Simulation summary

With PET-MAD, harmonic, on a structure that the potential relaxed and DFT didn't, we obtain for Cu2WScC (space group No. 12) a highest phonon at Γ without the LO shift by a learned potential of 711 cm⁻¹, a lowest phonon among the waves that double the cell (negative if imaginary) by a learned potential of 6 cm⁻¹, a most imaginary phonon (negative, or 0 if there is none) by a learned potential of 0 cm⁻¹, a top of the phonon spectrum by a learned potential of 711 cm⁻¹, a mean phonon frequency by a learned potential of 255 cm⁻¹ and a ratio of the lowest phonon gap's upper edge to its lower (1 if there is no gap) by a learned potential of 1.5.